DFT results

Ga₂Se₃ (monolayer, structure type α-In₂Se₃), in a form with sixfold metals and the middle anion off-centre, on its own relaxed lattice | LDA (remark: not checked against measurements; the gap closes away from the polar form, so it's sensitive to the k-mesh) | energy relative to the polar form: 105.20 meV per 5-atom cell
Ga₂Te₃ (monolayer, structure type α-In₂Se₃), 1×2 supercell search minimum, cell fixed to the polar form, space group P1 | r2SCAN+rVV10 (remark: not checked against measurements; the gap closes away from the polar form, so it's sensitive to the k-mesh; the polar form is unstable; only roughly relaxed, and may have returned to the polar or another known form) | energy relative to the polar form: -158.00 meV per 5-atom cell